First-principles data

Q: What does r2SCAN give for ScMg2Pd2Zn (Pmc21)?
A: The ⟨q_Bader⟩(Sc) is 1.60 e, the ⟨q_Bader⟩(Mg) is 1.50 e, the ⟨q_Bader⟩(Pd) is -2.21 e and the ⟨q_Bader⟩(Zn) is -0.19 e.

Q: What does r2SCAN+rVV10 give for Tl2TeI6 (P21/c)?
A: The ⟨q_Bader⟩(Tl) is 0.63 e, the ⟨q_Bader⟩(Te) is 0.89 e and the ⟨q_Bader⟩(I) is -0.36 e.

Task: estimate the r2SCAN result for Y2Ni12P7 (P-3).
Answer: ⟨q_Bader⟩(Y) 1.72 e, ⟨q_Bader⟩(Ni) 0.09 e and ⟨q_Bader⟩(P) -0.65 e

Task: estimate the r2SCAN result for La3NiRh8 (R-3m).
Answer: ⟨q_Bader⟩(La) 1.44 e, ⟨q_Bader⟩(Ni) -0.26 e and ⟨q_Bader⟩(Rh) -0.51 e

Q: What does r2SCAN+rVV10 give for V₂SrF₁₂ (P-4m2)?
A: The ⟨q_Bader⟩(Sr) is 1.77 e, the ⟨q_Bader⟩(V) is 2.61 e and the ⟨q_Bader⟩(F) is -0.58 e.

Task: estimate the r2SCAN result for Rh₄Mg₃B₂ (P2/m).
Answer: ⟨q_Bader⟩(Mg) 1.58 e, ⟨q_Bader⟩(Rh) -1.19 e and ⟨q_Bader⟩(B) 0.00 e

Task: estimate the r2SCAN+rVV10 result for AlAtBr₆ (P2₁).
Answer: ⟨q_Bader⟩(Al) 2.35 e, ⟨q_Bader⟩(At) 1.02 e and ⟨q_Bader⟩(Br) -0.56 e

Q: What does r2SCAN give for Ba8Ni2Au (C2/m)?
A: The ⟨q_Bader⟩(Ba) is 0.64 e, the ⟨q_Bader⟩(Ni) is -1.63 e and the ⟨q_Bader⟩(Au) is -1.82 e.

Q: What does r2SCAN+rVV10 give for AuFrO₂ (Cmcm)?
A: The ⟨q_Bader⟩(Fr) is 0.89 e, the ⟨q_Bader⟩(Au) is 1.05 e and the ⟨q_Bader⟩(O) is -0.97 e.

Q: What does r2SCAN give for Ti₄InS₈ (R-3m)?
A: The ⟨q_Bader⟩(In) is 1.11 e, the ⟨q_Bader⟩(Ti) is 1.80 e and the ⟨q_Bader⟩(S) is -1.04 e.

Task: estimate the r2SCAN+rVV10 result for C₄H₃N₅ (P2₁/c).
Answer: ⟨q_Bader⟩(C) 0.67 e, ⟨q_Bader⟩(H) 0.14 e and ⟨q_Bader⟩(N) -0.62 e

Task: estimate the r2SCAN+rVV10 result for HgNaKSe₂ (P2/c).
Answer: ⟨q_Bader⟩(K) 0.83 e, ⟨q_Bader⟩(Na) 0.83 e, ⟨q_Bader⟩(Hg) 0.16 e and ⟨q_Bader⟩(Se) -0.91 e

Task: estimate the r2SCAN result for AuSc₂Si₂ (C2/m).
Answer: ⟨q_Bader⟩(Sc) 1.52 e, ⟨q_Bader⟩(Au) -1.49 e and ⟨q_Bader⟩(Si) -0.78 e

Task: estimate the r2SCAN result for InAuSc₄C₂ (P-6m2).
Answer: ⟨q_Bader⟩(Sc) 1.66 e, ⟨q_Bader⟩(Au) -1.12 e, ⟨q_Bader⟩(In) -1.08 e and ⟨q_Bader⟩(C) -2.22 e

Task: estimate the r2SCAN result for IrMnCaP₂ (I-4m2).
Answer: ⟨q_Bader⟩(Ca) 1.39 e, ⟨q_Bader⟩(Mn) 0.77 e, ⟨q_Bader⟩(Ir) -0.77 e and ⟨q_Bader⟩(P) -0.70 e

Task: estimate the r2SCAN result for Au₄PtY₅ (P4/mmm).
Answer: ⟨q_Bader⟩(Y) 1.74 e, ⟨q_Bader⟩(Pt) -1.90 e and ⟨q_Bader⟩(Au) -1.70 e

Task: estimate the r2SCAN result for Au₃Pd₂Fe (P-1).
Answer: ⟨q_Bader⟩(Fe) 0.85 e, ⟨q_Bader⟩(Pd) -0.09 e and ⟨q_Bader⟩(Au) -0.22 e

Q: What does r2SCAN+U+rVV10 give for RbTlFe2Cl8 (C2/m)?
A: The ⟨q_Bader⟩(Rb) is 0.89 e, the ⟨q_Bader⟩(Tl) is 0.81 e, the ⟨q_Bader⟩(Fe) is 1.62 e and the ⟨q_Bader⟩(Cl) is -0.62 e.

Task: estimate the r2SCAN result for Ti₃CNS (P-3m1).
Answer: ⟨q_Bader⟩(Ti) 1.70 e, ⟨q_Bader⟩(C) -1.93 e, ⟨q_Bader⟩(N) -1.87 e and ⟨q_Bader⟩(S) -1.31 e

Task: estimate the r2SCAN result for RbTl2F8 (C2/m).
Answer: ⟨q_Bader⟩(Rb) 0.93 e, ⟨q_Bader⟩(Tl) 1.99 e and ⟨q_Bader⟩(F) -0.61 e

Task: estimate the r2SCAN result for Cu₅Pd₅La₂ (Pmmm).
Answer: ⟨q_Bader⟩(La) 1.63 e, ⟨q_Bader⟩(Pd) -0.58 e and ⟨q_Bader⟩(Cu) -0.08 e

Task: estimate the r2SCAN+rVV10 result for MnYbFrSe₃ (Cmcm).
Answer: ⟨q_Bader⟩(Fr) 0.81 e, ⟨q_Bader⟩(Yb) 1.72 e, ⟨q_Bader⟩(Mn) 1.06 e and ⟨q_Bader⟩(Se) -1.20 e

Task: estimate the r2SCAN result for Ru₃Ta₂Ca (P4/mmm).
Answer: ⟨q_Bader⟩(Ca) 1.24 e, ⟨q_Bader⟩(Ta) 1.34 e and ⟨q_Bader⟩(Ru) -1.30 e

Q: What does r2SCAN+U+rVV10 give for K2VI4Br2 (C2/m)?
A: The ⟨q_Bader⟩(K) is 0.86 e, the ⟨q_Bader⟩(V) is 1.59 e, the ⟨q_Bader⟩(I) is -0.56 e and the ⟨q_Bader⟩(Br) is -0.53 e.